Simulation summary

The band of the Si-O stretch of OH bonded to Si (mixed with the motion of the slab's own bonds; bend of OH bonded to Si; the higher in wavenumber of 2 such; 2 modes per cell) at the reacting site after the step O-MoCl4* + N2H4 → O-MoCl3(NHNH2)* + HCl (earlier: MoCl5 binds at O-H and loses Cl as HCl) on alpha-cristobalite SiO2 (101) surface carrying 4.9 × 10¹⁴ single silanols/cm² (1.6 nm² cell) was studied in rev-vdW-DF2 (remark: the product may have lower forms), where its average length of the stretching bonds equals 1.629 Å.
Within DFT-r2SCAN, the B_i-O_i defect pair in Mo in Im-3m, No. 229 (108-site supercell, 3.54 Å apart, sharing 1 host neighbour, B beside 6 Mo, O beside 5 Mo) is found to have an excess relaxation volume of the pair over the two separated defects combined of -0.1 Å3, a maximum host-atom displacement of 0.48 Å, a B Bader charge of -0.98 e, a minimum B-Mo distance of 1.97 Å, an O Bader charge of -1.26 e and a minimum O-Mo distance of 1.97 Å.
Within RPBE on rescaled r2SCAN geometries, an isolated [2-1-10] wire in vacuum, 1.08 nm in diameter, of Ni2Al3 in P-3m1, No. 164 (27 atoms per repeat, as Al16Ni11) (remark: not checked against measurements) is found to have an energy per atom relative to the bulk crystal at 0 K (excess atoms referenced to Ni metal) of 0.568 eV/atom and a 0 K surface excess energy per nominal area with a metallic Ni reservoir for off-stoichiometric atoms of 1.75 J m⁻².
Within HSE06 ΔSCF on r2SCAN+rVV10 geometries, a C atom (bonded to 2 H, N and C; one of 2 alike) of intact adsorbed HNEt2 on a-HfO2 (6.7 OH/nm²) (coverage 0.84 per nm²) (remark: its lab check passed, but had no case like this; one small patch, and a learned potential made the glass) is found to have an E_B(C 1s) (adsorbate-free surface E_vac = 0, calibrated to one experimental line) of 290.43 eV.
Within LDA on rescaled PBEsol geometries, the step along [010] on the (100) surface of Ni in Fm-3m (unreconstructed, one layer high, from the vicinal (401) surface with terraces 6.9 Å wide) (remark: such dipoles came out smaller than the few measured ones) is found to have a step dipole moment per repeat unit (positive when it reduces the work function) of 0.175 D.
Pt on Ce's site in ceria (CeO2) in Fm-3m was studied in DD-RSH-CAM (remark: spin-orbit coupling matters here, and is left out; less sure for a partly filled d or f shell; r2SCAN misplaces the host's 4f levels; an unsure finite-size correction), where its ε(+6/+2) − E_v equals 1.61 eV and its E_c − ε(+6/+2) equals 3.53 eV.
Within r2SCAN-D4/SMD//B3LYP-D4, aqueous Si-O bond cleavage of Si(OH)3-OAl(OH)3⁻ (Al silicate cluster model) by OH⁻ (3 further explicit waters, etchant at 1 mol/L, associative path) (remark: this method missed its lab check; continuum solvation is poor at so high a charge; includes the metal's uptake of water; the metal may hold too few waters; forms with a further bridge, which can be much lower, were left out) is found to have a G(INT2, adduct) − G(separated reactants) at 25 °C of 50.4 kJ mol⁻¹ and a ΔG(separated reactants → Si-O cleavage TS3) at 25 °C of 60.9 kJ mol⁻¹.
An ordered monolayer of the alcohol C10H5F17O (R-OH → RO* + H*, R = 1H,1H,2H,2H-perfluorodecyl, H* on a surface anion) on adsorbate-free monoclinic ZrO2(001) surface (3.73 molecules per nm², 1 per cell) was studied in rev-vdW-DF2 (remark: this kind of calculation missed its lab check), where its ML thickness (top atom of uncoated substrate to top atom of film, leaving out H) equals 13.4 Å.
Within DFT-HSE06, the point defect Mn_Hf in ordered Hf0.5Zr0.5O2 in Pc, No. 7 (polar orthorhombic phase, Hf and Zr in alternate (001) planes, charge -1, spin 2, about C1 symmetry, nucleus: O with 1 Mn at 1.93 Å, 1 Hf at 2.14 Å and 1 Zr at 2.19 Å, 1.93 Å from the atom with the most spin) is found to have a ¹⁷O isotropic hyperfine coupling constant of 0.93 MHz, an A_dip(¹⁷O) (A∥ = A_iso + 2A_dip) of 2.36 MHz, a ¹⁷O nuclear quadrupole coupling e²Qq/h of -3.75 MHz, an electric field gradient asymmetry parameter of 0.76, an integrated spin magnetization in the atom's Voronoi volume of 0.003 electrons and a site-projected net spin of s character (PAW sphere) of -0.001 electrons.
Within DFT-HSE06, near-interface C_O with added F in a-SiO2/a-InGaZnO4 (model 2) (1.9 Å into the amorphous InGaZnO4 from interface 1) (remark: one site in one model; its depth differs with its charge) is found to have a total spin magnetisation in charge state +1 of 0.00 Bohr magnetons.
Within rev-vdW-DF2//r2SCAN+rVV10, the removal of one surface atom as AuCl2(g) on Cl/Au(111) with 13.7 Cl atoms nm⁻² adsorbed on the originally clean surface (0.87 nm² cell) (remark: not checked against measurements; a rebuilt layer, which a real surface needn't reach; an upper bound) is found to have a ΔE_removal at the most favorable site found, with any ligands drawn from the surface of 1.70 eV.
An N atom (in C8H25N4Zr; bonded to H, 2 C and Zr) of reacted Zr(NMe2)4 (turned into C8H25N4Zr (with H from the slab, on O)) on amorphous Al2O3 with 7.2 OH per nm² (coverage 0.45 per nm²) was studied in HSE06 ΔSCF on r2SCAN+rVV10 geometries (remark: not checked against measurements; one small patch, and a learned potential made the glass; the surface is metastable, as it has a lower form; other products may be lower), where its ΔBE(N 1s) relative to N bound to 2 C and Zr in Zr(NMe2)4(g) equals 1.61 eV.
Within r2SCAN with half a core hole, an O atom (neighbours Ga at 1.95 Å (which has 4 O), In at 2.15 Å (5 O), In at 2.16 Å (5 O), In at 2.62 Å (6 O)) in InGaZnO4 in a low-density amorphous state at 4.75 g/cm³ (defect-free, quenched sample 5, 1 eV broadening, energy scale calibrated to ZnO's measured peak) (remark: not checked against measurements; a learned potential made the glass) is found to have an O K-edge absorption cross section at the 1st of 2 peaks of 1.39 Mb and a peak absorption cross section at the oxygen K edge (2nd peak out of 2) of 0.68 Mb.
the reaction Ir(C2H4)2(Cp)* → Ir(C2H4)(Cp)* + C2H4* on Ir(111) precovered with 1.9 (Cp) per nm² (1.61 nm² cell) was studied in optB88-vdW//rev-vdW-DF2 (remark: the same calculation in rev-vdW-DF2 missed its lab check on clean surfaces' barriers; the layer has a lower arrangement that the search missed; the barrier may be too high, as the path starts above the reactants' lowest state; it binds differently on the clean surface; the clean surface's value is doubtful), where its transition-state energy relative to that on the clean surface, both referenced to the gas phase equals 0.05 eV.
Within r2SCAN+rVV10, the reaction Br* + H* → HBr(g) (recombinative desorption) at two top atoms that face each other across a trough (Ge-Br and Ge-H) on Ge(110) surface with all other surface sites capped by H (1.36 nm² cell) (remark: this method missed its lab check on barriers; no saddle was found) is found to have an activation energy of 2.56 eV and an overall energy barrier including desorption (largest rise from any state to a later one) of 2.56 eV.
Zn replacing Hf near the interface of an amorphous HfO2 layer on amorphous InGaZnO4 (5.5 Å into the amorphous HfO2 from interface 2, at a site bonded to 7 O) was studied in DFT-r2SCAN (remark: one site in one model; involves a charge at which the stack's own anions bond to each other; the same calculation in HSE06 missed its lab check), where its 0/-2 trap level above the valence band edge of amorphous InGaZnO4 equals 0.87 eV.
A free-standing 3.03 nm thick (111) film of OsAl in Pm-3m (35 atomic layers, both faces Al-terminated, 300 K, current along [1-21]) was studied in PBEsol on rescaled r2SCAN geometries (remark: not checked against measurements), where its ballistic conductance per unit width equals 33.9 G₀/nm, its ballistic conductance normalised to cross-sectional area equals 0.868 ×10¹⁵ S/m², its (G_bal/A)/(G_bal/A)_bulk equals 0.629 and its σ/σ_bulk (same constant τ) equals 0.398.
Within rev-vdW-DF2, adsorbed CH3C(CH)N → adsorbed CH2C(CH)N + adsorbed H on θ-CuAl2(101) with Al/Cu termination (remark: this method missed its lab check; the surface itself rearranges) is found to have an E_a from the adsorbed reactant of 1.27 eV.
a regular Si-Si bond adjacent to the SiO2-on-relaxed-Si0.25Ge0.75(001) interface (0.7 Å into the Si0.25Ge0.75 from interface 2, total charge 0, reaction: Si-Si + NH3 → Si-NH2 + H-Si) was studied in DFT-HSE06 (remark: one path at one site in one model; an end point may not be fully relaxed; more than one step, with one saddle converged; the path dips below its start; not checked against measurements), where its activation energy of the forward reaction equals 1.93 eV.
The (Ti_Mg–H_i) defect complex in MgO (charge -1, C3v symmetry, local vibrational mode: the highest of 2) was studied in DFT-r2SCAN, where its proportion of the vibrational mode's kinetic energy localised on the hydrogen of the defect equals 0.98 and its angular deviation from ⟨111⟩ of the motion of the hydrogen atom in the defect equals 1 deg.
Within RPBE//r2SCAN+rVV10, the etch step (*Si)(*SiH)2SiI + I2(g) → (*Si)(*SiH)SiI2 + *SiHI (I2 breaking the Si-Si chain bond) on Si(110):H (1 H per top Si) (1.25 nm² cell) (remark: r2SCAN+rVV10 missed its lab check on barriers; a lower path may exist) is found to have a forward barrier from the adsorbed state of 2.94 eV, an E(TS) − E(separated reactants) of 2.92 eV and a ΔE‡_rev of 0.41 eV.
The etch reaction CuBr(s) + TMEDA(g) → CuBr(TMEDA)(g) (TMEDA = tetramethylethylenediamine) of bulk solid CuBr in F-43m was studied in RPBE//r2SCAN+rVV10 (remark: only r2SCAN+rVV10 has a lab check's verdict), where its energy change of the overall reaction per etched atom equals -0.14 eV.
One Ar atom captured by the Al monovacancy in IrAl in Pm-3m, No. 221 (Ar next to 8 Ir and 6 Al) was studied in DFT-r2SCAN (remark: the real crystal is probably full of vacancies, unlike this ideal one), where its minimum Ar-Ir distance equals 2.74 Å, its minimum Ar-Al distance equals 2.99 Å and its Ar–vacancy distance (vacancy on the nearest ideal Al site) equals 0.00 Å.
An In atom (bonded to 5 O at 2.06 to 2.22 Å; 3.3 Å from the defect's centre; 1.3 Å into the amorphous InGaZnO4 from the interface) at an O vacancy with added S (charge +2; 0.7 Å into the amorphous InGaZnO4 from the interface) in a stack of amorphous Al2O3/amorphous InGaZnO4 heterostructure was studied in PBEsol ΔSCF on HSE06 geometries (remark: atoms' shifts narrowly missed their lab check; one small model of the interface; includes a wider rearrangement of the stack; atoms move off their sites), where its In 3d BE shift vs. the same atom without the defect equals 0.09 eV, its ΔE_B^initial(In 3d) vs. the same atom without the defect equals 0.13 eV and its final-state relaxation contribution to the In 3d BE shift vs. the same atom with no defect equals -0.04 eV.
Within PBEsol on HSE06 geometries, Si on Hf's site next to Si on Hf's site in HfSiO4 in I41/amd (charge +2, spin 1, about C1 symmetry, nucleus: Si with 4 O at 1.60 to 1.68 Å, part of the defect, 3.99 Å from the atom with the most spin) is found to have an integrated spin magnetization in the atom's Voronoi volume of 0.000 electrons.
Within r2SCAN on r2SCAN+rVV10 geometries, a C atom (in CHO2; bonded to H and 2 O) of reacted HCOOH (split into CHO2 (on Ga) and H (on O)) on hydroxylated β-Ga2O3(010) surface with 5.8 terminal and 5.8 bridging OH groups per nm² (coverage 0.73 per nm²) (remark: other products may be lower; less sure, as electrons probably drifted into a level that the hole pulls down) is found to have a Bader charge of C with the core hole (hole charge included) of 0.51 e and a core-hole-induced increase in the adsorbate's Bader electron count (overestimates CT) of 0.25.
Within TASK on r2SCAN geometries, heavily doped GaSb (F-43m) with 3.12% substitution of Ga by Si ([Si] = 5.5×10²⁰ cm⁻³) (periodic array of neutral dopants, at the undoped r2SCAN+rVV10 lattice, no spin-orbit coupling) (remark: the same calculation in HSE06 missed its lab check) is found to have a computed ΔE_g (undoped host, same electron density, jellium background) of -0.003 eV.
Within HSE06 on r2SCAN geometries, an O atom (bonded to 1 In and 3 Zn; 3.14 Å from the defect) at interstitial H (charge -1; as H on metal; nearest metals Zn at 1.6 Å, Zn at 1.7 Å, Zn at 3.2 Å, Zn at 3.2 Å and Zn at 3.2 Å) in a-InZnO (In:Zn = 1:2) (remark: such values missed their lab check; a learned potential made the glass; usually not the lowest form at this charge) is found to have an electric quadrupole coupling constant C_Q of the O-17 nucleus of -1.84 MHz.
the reactant complex of the gas-phase abstraction MoH2(EtCp)2 + CH3 → MoH2(cyclo[C(CH2CH2)CHCHCHCH])(EtCp) + CH4 (doublet) was studied in ωB97M-V//ωB97X-D3(BJ) (remark: not checked against measurements), where its relative enthalpy ΔH at 298 K (isolated reactants taken as zero) equals -1.5 kJ mol⁻¹.
Al(CH3)* dissociation into Al* and CH3* on Rh(100) was studied in rev-vdW-DF2, where its transition-state Al–C bond length for the bond being broken equals 2.85 Å, its ν_imag of the transition state (magnitude, slab frozen) equals 78 cm-1, its net adsorbate charge at the transition state from Bader analysis equals 1.21 e and its E_ZPE(TS) − E_ZPE(IS) equals -0.03 eV.
an added carbon atom in amorphous Mo2C (mean over cells) was studied in r2SCAN on a learned potential's geometries (remark: a learned potential made the glass; too high, as those sites weren't relaxed in DFT), where its median site-energy offset above the most stable site, excluding it equals 2.28 eV.
Within DFT-r2SCAN, Pt replacing Si near the interface of HfO2 over SiO2 on Si0.75Ge0.25(001) strained to the Si lattice (3.1 Å into the Si0.75Ge0.25 from interface 1, the upper (001) face of Si0.75Ge0.25 against SiO2) (remark: one site in one model) is found to have a trap energy E_T − E_V for the 0/-1 transition, with respect to the Si0.75Ge0.25 valence band of 0.32 eV.